DFT results

interstitial N at the metastable form of the coincidence interface of Al-terminated θ-CuAl2(001) with Ta-terminated WC-type TaN(0001), one solute atom per 1.08 nm², matched at 3:15 surface cells, rotated by 15°, TaN strained by 0.1% and -3.7% | DFT-r2SCAN (remark: not checked against measurements; an idealized interface, with no sites tried inside the TaN; the clean interface may be only metastable; the host has moments that may be an artifact; the conductor would break within itself first; the fracture surfaces are metastable) | fracture-surface segregation energy of an interstitial solute relative to bulk CuAl₂, solute on the TaN side (negative if bound): -1.34 eV
interstitial C at the coincidence interface of Al-terminated θ-CuAl2(001) with two sheets of graphene, 1 solute atom/1.08 nm², supercell matching 3:20 surface cells, rotation θ = 15°, ε(graphene) = 3.5%, -0.4% | r²SCAN+rVV10 (remark: not checked against measurements; an idealized interface, with no sites tried inside the graphene; may not be fully relaxed) | EFS^seg, bulk CuAl₂ interstitial site to CuAl₂ fracture surface (negative if bound): 0.00 eV
interstitial F at the coincidence interface of Al-terminated θ-CuAl2(001) with O-terminated α-quartz SiO2(0001), solute coverage 1 atom per 1.08 nm², 3:5 coincidence cell, 15° rotation, SiO₂ strained 3.5% and -0.4% | DFT-r2SCAN (remark: not checked against measurements; an idealized interface, with no sites tried inside the SiO2; the partner has distorted; the conductor would break within itself first; the fracture surfaces are metastable; the bare oxygen-rich face may have a lower form) | EFS^seg, bulk CuAl₂ interstitial site to CuAl₂ fracture surface (negative if bound): -1.45 eV
interstitial N at the coincidence interface of Al-terminated θ-CuAl2(001) with Ti(0001), one solute atom per 1.08 nm², matched at 3:15 surface cells, rotated by 15°, Ti strained by 0.1% and -3.6% | DFT-r2SCAN (remark: not checked against measurements; an idealized interface, with no sites tried inside the Ti; the partner has distorted; the host has moments that may be an artifact; the interface was relaxed in a higher electronic state; may not be fully relaxed; the conductor would break within itself first) | free-surface segregation energy from an interstitial site in bulk CuAl2 (negative if bound) (solute on the Ti fracture surface): -2.29 eV